DFT results

Calculations on orthorhombic BiIn4PSb2 [Amm2, #38] with r²SCAN+SOC yield a formation enthalpy of -0.18 eV per atom.
With DFT-HSE06, we obtain for Zr8AgAuIn2 [C2/m] (+3% biaxial strain in the (001) plane, other dimensions held) (remark: doubtful) an elastic strain energy of 24.65 meV/atom.
With DFT-PBEsol, we obtain for tetragonal ordered RbCl0.5Br0.5 [P4/mmm, #123] (cell parameters taken from Cs2ClBr) (remark: without LO-TO splitting) a maximum zone-center phonon frequency (no LO-TO splitting) of 80 cm-1.
With DFT-r2SCAN, we obtain for trigonal CCrHf [P3m1, #156] an average volume per atom of 13.5 A^3/atom.
With DFT-PBEsol, we obtain for monoclinic HgMgSeTe [Cm, #8] a calculated band gap E_g of 0.52 eV.
With HISS, we obtain for hexagonal AgBiCd [P6_3mc, #186] a density of states N(E) averaged over approximately E_F ± 0.2 eV of 0.282 states/eV per atom.
Calculations on HgMg2S2Se [R3m] with DFT-PBEsol yield a direction-averaged hole mass m_h (harmonic mean) of 0.262 m0, a polycrystalline shear modulus in the Voigt-Reuss-Hill approximation of 15.41 GPa, a VRH-averaged elastic modulus E of 42.20 GPa, a C11 of 77.40 GPa and a C12 of 46.65 GPa.
Calculations on monoclinic C2Sc3 [C2/m, #12] with HISS yield a calculated band gap E_g of 0.00 eV.
Calculations on orthorhombic CaMg2S3 [Immm, #71] with DFT-PBEsol (remark: without LO-TO splitting) yield a maximum zone-center phonon frequency (no LO-TO splitting) of 328 cm-1.
Calculations on cubic ordered Ba0.5Sr0.5Mg2 [F-43m, #216] with DFT (LDA) yield an average volume per atom of 30.1 A^3/atom.
Calculations on trigonal AgCs2I6La [P-3m1, #164] with optB88-vdW yield an average volume per atom of 44.1 A^3/atom.
Calculations on tetragonal ordered CdSe0.125Te0.875 [P-42m, #111] with PET-MAD-S 1.6 (machine-learned potential) yield a formation enthalpy of -0.60 eV per atom.